Calculations on NiTaZrSi₃ in Amm2 with GGA-PBEsol (remark: without LO-TO splitting) yield a highest-frequency Γ mode without LO–TO splitting of 391 cm-1.
Calculations on Ni₈CrV in P4/m with HSE (remark: without LO-TO splitting) yield a highest-frequency Γ mode without LO–TO splitting of 282 cm-1.
With HISS, we obtain for Cu₃S₂ in R32 (in the unit cell of Pd₃S₂) (remark: without LO-TO splitting) a highest-frequency Γ mode without LO–TO splitting of 251 cm-1.
Calculations on CaLaAsTe in R3m with r2SCAN+D3(BJ) (remark: without LO-TO splitting) yield a highest-frequency Γ mode without LO–TO splitting of 208 cm-1.
Calculations on LaAcCs₂S₃O in Pm with MACE-MPA-0+D3(BJ) (machine-learned potential) (remark: without LO-TO splitting) yield a highest-frequency Γ mode without LO–TO splitting of 344 cm-1.
With EAM (force field), we obtain for WCo in Pm-3m (in the unit cell of CoFe) (remark: without LO-TO splitting) a highest-frequency Γ mode without LO–TO splitting of 341 cm-1.
Calculations on Sc₂CF₂ in R-3m (+1.5% equibiaxial strain in (0001)) with HSE06+D3 (remark: without LO-TO splitting) yield a highest-frequency Γ mode without LO–TO splitting of 677 cm-1.
With r²SCAN, we obtain for Ni₃Nb₂Mg in P4/mmm (-0.8% equibiaxial strain in (001)) (remark: without LO-TO splitting) a highest-frequency Γ mode without LO–TO splitting of 294 cm-1.
With PET-OMat-S+D3(BJ) (machine-learned potential), we obtain for TiSnS4 in P3m1 (-3% biaxial strain in the (0001) plane) (remark: without LO-TO splitting) a highest-frequency Γ mode without LO–TO splitting of 394 cm-1.
With PET-OMat-S (machine-learned potential), we obtain for Ru₂CaGeAs in I4mm (-0.5% equibiaxial strain in (100)) (remark: without LO-TO splitting) a highest-frequency Γ mode without LO–TO splitting of 279 cm-1.
With r²SCAN, we obtain for InCdCaNaBr₆ in R3 (remark: without LO-TO splitting) a highest-frequency Γ mode without LO–TO splitting of 191 cm-1.
With r2SCAN+D3(BJ), we obtain for LuHBr in R-3m (remark: without LO-TO splitting) a highest-frequency Γ mode without LO–TO splitting of 1187 cm-1.